First-principles data

ytterbium zinc germanide (YbZnGe) (space group P6₃mc) by r2SCAN → electrical resistivity of a square nanowire 8 nm wide at 300 K (r2SCAN) 42.2 uOhm cm